- orthorhombic CsHg₂GaSe₄ in I222, #23, (010) slab, 12.4 Å film: MS0 (remark: doubtful: it includes the strain energy of another functional's geometry) E_surf 0.11 J/m²
- orthorhombic CaLa₃Pt₂ in Pmc2₁, #26, (110) slab, 8.6 Å film: vdW-DF-cx average DOS within approximately ±0.2 eV of the Fermi level 1.016 states/eV per atom